DFT results

ordered Cd$_{0.5}$Zn$_{0.5}$Sb$_{1.5}$As$_{0.5}$ (P4$_{1}$) | r²SCANh | average volume per atom 31.1 Å³ per atom
KMgBr3 (Pnma) | HSE06 | highest Γ-point phonon frequency without LO–TO splitting (HSE06) 309 cm^-1 | HSE06 Raman efficiency of the most intense line above 50 cm⁻¹ 59.1 10⁻⁹ per cm and steradian | HSE06 differential Raman cross section per unit volume summed over all non-LO lines above 50 cm⁻¹ 117.2 10⁻⁹ per cm and steradian | area of the most intense Raman band as a percentage of the total spectral area (HSE06) 50 % | ω of the strongest Raman mode in HSE06 141 cm^-1
YMgIn$_{3}$SnN$_{6}$ (P2$_{1}$) | r2SCAN | magnetization M 0.00 μ_B/atom
spinel MgMn$_{2}$O$_{4}$ (I4$_{1}$/amd) | r²SCAN+U | site magnetic moment (max.) 3.33 μ_B | saturation magnetization 0.00 T | FM stabilisation energy against the most favourable competing order -46 meV per magnetic atom [measured: MgMn2O4 (phase not stated): saturation moment per atom 0.029 μB (4.2 K, approximate)]
Ti$_{3}$SnO$_{8}$ (Immm) | B3LYP | average volume per atom 11.0 Å³ per atom
BePd$_{2}$S$_{3}$ (P$\bar{4}$m2) | r2SCAN | D$_{calc}$ 5.07 g/cc | decomposition energy (negative if stable) 13 meV per atom | cohesive energy (E$_{coh}$) 4.17 eV/atom
Be$_{7}$O$_{6}$S (R3) | r2SCAN | ΔH$_{f}$ -2.56 eV/atom
TlNbO$_{2}$F$_{2}$ (Cc) | r²SCAN+rVV10 | D$_{calc}$ 6.05 g/cc | decomposition energy (negative if stable) 25 meV per atom | cohesive energy (E$_{coh}$) 5.48 eV/atom